{"compound": "cleavage of the Ge–O bond by H2O2 (O–O bond retained) in water for the Ge(SiH3)3-OH cluster model of SiGe", "system": "3 more waters included explicitly, 1 mol dm⁻³ etchant, proceeds directly with no adduct", "method": "PBE0-D3(BJ)/SMD//B3LYP-D4", "remark": "this method missed its lab check", "Gibbs energy change ΔG for forming the prereaction complex from the separated reactants at 25 °C [kJ mol⁻¹]": 16.0, "ΔG(separated reactants → TS, 25 °C) for concerted Ge–O bond formation and cleavage with 4 H transfers [kJ mol⁻¹]": 97.9, "G(product complex) − G(separated reactants) at 25 °C [kJ mol⁻¹]": 15.6}
{"compound": "H3PO4-induced splitting of Sc(OH)2(H2O)-NHSc(OH)2(H2O) (ScN model cluster) at its Sc–N bond under aqueous conditions", "system": "extra explicit waters: 3, etchant: 1 M, path: new group binds to the metal first", "method": "r²SCAN-D4/SMD//B3LYP-D4", "remark": "this method missed its lab check; includes the metal's uptake of water; the metal may hold too few waters; forms with a further bridge, which can be much lower, were left out", "Gibbs energy change ΔG for forming the prereaction complex from the separated reactants at 25 °C [kJ mol⁻¹]": -121.0, "Gibbs free energy change from the separated reactants to the bond-intact intermediate bearing a new non-water ligand on the metal center at 25 °C [kJ mol⁻¹]": -157.3, "ΔG‡ of the second TS (Sc–N scission with H transfer, 25 °C) measured from the separated reactants [kJ mol⁻¹]": -102.6}
{"compound": "Ge-Si bond-breaking step in wet etching of SiGe (modeled by the GeH2(SiH3)-SiH3 cluster) by liquid water", "system": "no additional explicit waters, 1 M etchant, direct pathway without adduct formation", "method": "ωB97M-V/SMD//B3LYP-D4", "remark": "this method missed its lab check", "Gibbs energy change ΔG for forming the prereaction complex from the separated reactants at 25 °C [kJ mol⁻¹]": 10.2, "Gibbs free energy of the transition state (Ge–O formation, Ge–Si cleavage and H transfer) relative to the separated reactants at 25 °C [kJ mol⁻¹]": 214.6, "G(product complex) − G(separated reactants) at 25 °C [kJ mol⁻¹]": 20.5}
{"compound": "HF-induced splitting of In(OH)2(H2O)-NHIn(OH)2(H2O) (InN model cluster) at its In–N bond under aqueous conditions", "system": "extra explicit waters: 3, etchant: 1 M, path: new group binds to the metal first", "method": "ωB97M-V/C-PCM//B3LYP-D4", "remark": "this method missed its lab check; includes the metal's uptake of water; the metal may hold too few waters; forms with a further bridge, which can be much lower, were left out", "Gibbs energy change ΔG for forming the prereaction complex from the separated reactants at 25 °C [kJ mol⁻¹]": -82.0, "ΔG‡ of the second TS (In–N scission with H transfer, 25 °C) measured from the separated reactants [kJ mol⁻¹]": -33.1, "G(product complex) − G(separated reactants) at 25 °C [kJ mol⁻¹]": -106.9}